* 2H-aluminum nitride, Mg-for-Al substitution next to a Ca-for-Al substitution, charge 0, spin 1, about Cs symmetry, nucleus: N with 4 Al at 1.86 to 1.90 Å, 2.79 Å from the atom with the most spin, mean of 2 alike: PBEsol on HSE06 geometries (remark: the ground state is unsure; the sign means little, as η is near 1) ¹⁴N nuclear quadrupole coupling constant -0.17 MHz